compound  system  method  remark  result
amorphous In-Ga-Zn oxide (In:Ga:Zn = 5:1:3)  In atom (bonded to 6 O; 3.72 Å from the defect) at an O vacancy (charge 0; the missing O was bonded to 2 In, 1 Ga and 1 Zn; nearest metals In at 1.6 Å, In at 2.0 Å, Zn at 2.5 Å, Ga at 2.8 Å and Zn at 3.6 Å)  DFT-r2SCAN  such values missed their lab check, which had only other elements; a learned potential made the glass  quadrupole coupling C_Q of ¹¹⁵In 189 MHz; field-gradient asymmetry η 0.30
amorphous mixed oxide of indium, gallium and zinc in the atomic proportions 5:1:6  In atom (bonded to 6 O; 3.46 Å from the defect) at interstitial H (charge -1; as H on metal; nearest metals In at 1.9 Å, In at 1.9 Å, In at 2.8 Å, Zn at 3.0 Å and Zn at 3.2 Å)  HSE06 on r2SCAN geometries  such values missed their lab check, which had only other elements; a learned potential made the glass; usually not the lowest form at this charge  quadrupole coupling C_Q of ¹¹⁵In 336 MHz
amorphous mixed oxide of indium, gallium and zinc in the atomic proportions 2:1:1  In atom (neighbours O at 2.05, 2.08, 2.16, 2.22 and 2.25 Å; nearest metal Zn at 3.02 Å; 2.57 Å from the defect) at interstitial H (charge +1; as a hydroxyl; nearest metals In at 2.6 Å, Ga at 2.6 Å, In at 2.6 Å, Ga at 2.6 Å and In at 2.9 Å)  DFT-r2SCAN  such values missed their lab check, which had only other elements; a learned potential made the glass; includes a lasting rearrangement of the glass; the sign means little, as η is near 1  quadrupole coupling C_Q of ¹¹⁵In -315 MHz; field-gradient asymmetry η 0.96
InGaZnO4 quenched into the amorphous state at 270 K ps⁻¹  In atom (bonded to 6 O at 2.11 to 2.36 Å), melt-quench model no. 7, without defects  r2SCAN with semicore states  such values missed their lab check, which had only other elements; a learned potential made the glass; the sign means little, as η is near 1  quadrupole coupling C_Q of ¹¹⁵In 145 MHz
In2O3 with an amorphous structure  In atom (bonded to 6 O; to 7 O without the defect; 3.52 Å from the defect) at an O vacancy (charge +2; the missing O was bonded to 3 In; nearest metals In at 2.1 Å, In at 2.5 Å, In at 3.3 Å, In at 3.4 Å and In at 3.5 Å)  LAK on r2SCAN geometries  such values missed their lab check, which had only other elements; a learned potential made the glass; includes a lasting rearrangement of the glass  quadrupole coupling C_Q of ¹¹⁵In -153 MHz
amorphous In-Ga-Zn oxide (In:Ga:Zn = 3:1:2)  In atom (bonded to 6 O at 2.14 to 2.25 Å), defect-free, quenched sample 3  LAK on r2SCAN geometries  such values missed their lab check, which had only other elements; a learned potential made the glass  quadrupole coupling C_Q of ¹¹⁵In 165 MHz
amorphous mixed oxide of indium, gallium and zinc in the atomic proportions 10:1:1  In atom (bonded to 5 O; 3.43 Å from the defect) at interstitial H (charge +1; as a hydroxyl; nearest metals In at 2.5 Å, In at 2.6 Å, In at 2.7 Å, In at 2.9 Å and In at 3.1 Å)  LAK on r2SCAN geometries  such values missed their lab check, which had only other elements; a learned potential made the glass; includes a lasting rearrangement of the glass; the sign means little, as η is near 1  quadrupole coupling C_Q of ¹¹⁵In 353 MHz
amorphous InGaO_x (In/Ga = 3/1)  In atom (bonded to 6 O; 3.69 Å from the defect) at an O vacancy holding two H (charge +2; as one H on metal and a hydroxyl; the missing O was bonded to 2 In and 2 Ga; nearest metals Ga at 2.0 Å, In at 2.2 Å, Ga at 2.2 Å, In at 2.7 Å and Ga at 3.4 Å)  LAK on r2SCAN geometries  such values missed their lab check, which had only other elements; a learned potential made the glass  quadrupole coupling C_Q of ¹¹⁵In -254 MHz
amorphous mixed oxide of indium, gallium and zinc in the atomic proportions 3:2:1  In atom (bonded to 6 O; 3.85 Å from the defect) at interstitial H (charge -1; as a hydroxyl; nearest metals Ga at 2.4 Å, In at 2.8 Å, In at 2.9 Å, In at 3.1 Å and Ga at 3.1 Å)  DFT-r2SCAN  such values missed their lab check, which had only other elements; a learned potential made the glass; metals trap two of the electrons, and in HSE06 such forms are almost never as stable as charge +1; includes a lasting rearrangement of the glass  quadrupole coupling C_Q of ¹¹⁵In 189 MHz; field-gradient asymmetry η 0.61
amorphous mixed oxide of indium, gallium and zinc in the atomic proportions 4:2:3  In atom (bonded to 5 O at 2.05 to 2.23 Å), melt-quench model no. 4, without defects  HSE06 on r2SCAN geometries  such values missed their lab check, which had only other elements; a learned potential made the glass  quadrupole coupling C_Q of ¹¹⁵In -296 MHz
amorphous In-Ga-Zn oxide (In:Ga:Zn = 4:1:1)  In atom (bonded to 6 O; 3.81 Å from the defect) at an O vacancy (charge +2; the missing O was bonded to 3 In and 1 Zn; nearest metals In at 2.4 Å, In at 2.6 Å, Zn at 2.6 Å, In at 2.7 Å and In at 3.3 Å)  LAK on r2SCAN geometries  such values missed their lab check, which had only other elements; a learned potential made the glass  quadrupole coupling C_Q of ¹¹⁵In 126 MHz
amorphous InZnO_x (In/Zn = 1/2)  In atom (with a share of the trapped electrons; neighbours O at 2.08, 2.13, 2.20 and 2.26 Å; nearest metal In at 2.82 Å; 4.81 Å from the defect) at an O vacancy holding one H (charge -1; as H on metal; the missing O was bonded to 1 In and 2 Zn; nearest metals Zn at 1.8 Å, Zn at 2.0 Å, In at 2.2 Å, In at 3.2 Å and Zn at 3.3 Å)  DFT-r2SCAN  such values missed their lab check, which had only other elements; a learned potential made the glass; it may ionize in a larger cell; metals trap two of the electrons, and in HSE06 such forms are almost never as stable as charge +1  quadrupole coupling C_Q of ¹¹⁵In 237 MHz; field-gradient asymmetry η 0.88